Simulation summary

| Crystal | Symmetry | Method | Result |
|---|---|---|---|
| BaTa2S6 | C2/m | r²SCAN+rVV10 | elastic constant C46 2.6 GPa |
| CrVMoO7 | P-1 | r²SCAN+U shifted to the HSE06 gap | index of refraction at 589 nm for light polarized 23° from the c-axis 2.11; index of refraction at 589 nm along a principal axis tilted 30° from b 2.20; refractive index n at 36° from [100] (λ = 589 nm) 2.24 |
| CsY5S8 | C2/m | r²SCAN+rVV10 | modulus of rigidity (G) 23.5 GPa; tensile modulus 59.9 GPa; Poisson's coefficient ν 0.27; ρ 3.67 g/cm³; bulk modulus B 40.3 GPa; universal elastic anisotropy index 0.99 |
| MoAl6 | Cmcm | DFT-r2SCAN | optical absorption per unit volume of a small spherical particle in water between 400 and 700 nm 7.0 μm²/μm³; optical absorption per unit volume of a small spherical particle in water between 700 and 1350 nm 3.9 μm²/μm³ |
| CrCoNi3 | P2_1/m | DFT-r2SCAN | EFG tensor eigenvalue V_zz for Cr 1.36 ×10²¹ V/m²; η_Q(Cr) 0.41; abs(C_Q) for Cr 4.93 MHz; highest-frequency Cr NQR line 2.53 MHz; EFG tensor eigenvalue V_zz for Co -2.23 ×10²¹ V/m²; η_Q(Co) 0.90 |
| La3NS3 | Pnma | DFT-r2SCAN | average Bader volume per La atom 21.3 Å3; average Bader volume per N atom 16.4 Å3; average Bader volume per S atom 29.9 Å3 |
| La2Ni3ZnSi4 | P-4m2 | DFT-r2SCAN | average Bader charge of La 1.51 e; average Bader charge of Ni -0.65 e; average Bader charge of Zn -0.01 e; average Bader charge of Si -0.26 e |
| NaLiCu2Cl4 | I-42m | DFT-HSE06 | calculated electronic band gap 3.51 eV |
| Ba2P6O17 | P2_1 | DFT-r2SCAN | elastic constant C46 0.1 GPa |
| Tl3Pu2O7 | Cmmm | r²SCAN+rVV10 | 6s orbital population per Tl atom (occupied states) 1.7; occupied Tl 6s band centre relative to E_F -3.81 eV; 6p orbital population per Tl atom (occupied states) 0.5; occupied Tl 6p band centre relative to E_F -3.76 eV; 6d orbital population per Pu atom (occupied states) 1.7; occupied Pu 6d band centre relative to E_F -4.84 eV |
| Ba2BiAlSe5 | Cmc2_1 | r²SCAN+rVV10 | average Bader volume per Ba atom 26.8 Å3; average Bader volume per Bi atom 24.0 Å3; average Bader volume per Al atom 6.7 Å3; average Bader volume per Se atom 36.5 Å3 |
| SnWF5 | C2/c | r²SCAN+U | antiferromagnetic transition temperature 8.5 K; magnetic transition temperature (MFA) 23 K; Curie–Weiss θ -21 K; total magnon bandwidth W_mag 4.2 meV; largest spin-wave velocity 2.3 km s⁻¹; min. magnon speed 0.45 km s⁻¹ |
| Hf2Mn3Ga | P63/mmc | DFT-r2SCAN | average Bader volume per Hf atom 16.3 Å3; average Bader volume per Mn atom 15.8 Å3; average Bader volume per Ga atom 18.2 Å3 |
| ThNAt | P4/nmm | r²SCAN+rVV10 | hole effective mass in the ab plane 0.67 mₑ; m_h* (∥ c) 1.0 mₑ |
| HfCo3B | Pm-3m | DFT-r2SCAN | EFG tensor eigenvalue V_zz for Hf 3.54 ×10²¹ V/m²; η_Q(Hf) 0.00; abs(C_Q) for Hf 289 MHz; highest-frequency Hf NQR line 61.8 MHz; EFG tensor eigenvalue V_zz for Co -1.35 ×10²¹ V/m²; η_Q(Co) 0.59 |
| Cu5Zn7In | Imm2 | DFT-r2SCAN | reflectance (λ = 450 nm) 79 %; reflectance (λ = 550 nm) 82 %; reflectance (λ = 633 nm) 82 %; reflectance (λ = 650 nm) 82 % |